HSE gives sodium metaphosphate (NaPO₃) (#14) a theoretical minimum direct band gap of 7.32 eV.
HSE predicts that Cu2HgI4 (I-42m) has a theoretical minimum direct band gap of 1.63 eV.
r²SCAN+rVV10 gives defect pyrochlore thallium niobate a theoretical minimum direct band gap of 1.43 eV.
r²SCAN+D4 gives S₂O₂Cl₅ (#146) (no spin) a theoretical minimum direct band gap of 2.71 eV.
HSE predicts that Mg₂V₂O₅ (#12) has a theoretical minimum direct band gap of 1.99 eV.
r²SCAN+rVV10 predicts that RbFeBeAs₂ (#66) has a theoretical minimum direct band gap of 0.99 eV.
HSE gives Rh₂IrSb₃Te₃ (#4) a theoretical minimum direct band gap of 0.74 eV.
HSE gives barium magnesium disilicate (Ba₂MgSi₂O₇) (#15) a theoretical minimum direct band gap of 6.40 eV, a ρ of 4.32 g/cm^3 and an energy relative to the most stable decomposition products of 5 meV per atom. In experiments on Ba2MgSi2O7 (phase not stated), the density is 4.26 g/cm³ (Eu-doped).
HSE gives CaSmAlO4 (I4mm) (remark: 4f levels left out) a theoretical minimum direct band gap of 5.39 eV.
r²SCAN+U predicts that Mn₅Fe₂O₈ (#119) has a theoretical minimum direct band gap of 1.35 eV.
HSE gives lithium tetrafluoroaluminate (LiAlF₄) (#14) a theoretical minimum direct band gap of 10.14 eV, a ρ of 3.08 g/cm^3 and an energy relative to the most stable decomposition products of 18 meV per atom.
HSE gives Li2UO4 (Pbam) a theoretical minimum direct band gap of 4.07 eV.
HSE gives frohbergite (iron ditelluride) a theoretical minimum direct band gap of 1.47 eV.
GGA-PBEsol gives Fe₂O(AsO₄) (#9) a theoretical minimum direct band gap of 0.52 eV.
HSE gives LiScZrO4 (Imma) a theoretical minimum direct band gap of 5.20 eV.
HSE gives ZnGaSbTe (P3m1) a theoretical minimum direct band gap of 0.82 eV.
HSE gives quartz-type boron arsenate a theoretical minimum direct band gap of 6.67 eV.
HSE gives Ba₂TaRhSe₆ (#164) a theoretical minimum direct band gap of 0.97 eV.
HSE gives Lu3NS3 (R3c) a theoretical minimum direct band gap of 3.41 eV.
GGA-PBE gives CeTiO₄ (#141) a theoretical minimum direct band gap of 1.70 eV.
r²SCAN predicts that USb₂O₆ (#12) has a theoretical minimum direct band gap of 1.48 eV.
HSE predicts that Tl2O3 (C2/m) has a theoretical minimum direct band gap of 0.76 eV. Measurements on Tl2O3 (avicennite, Ia-3) find a band gap of 1.6 eV.
r²SCAN+U predicts that MgMn2ReO6 (R3) has a theoretical minimum direct band gap of 0.47 eV.
HSE gives RbH₂I₂ (#115) a theoretical minimum direct band gap of 2.39 eV.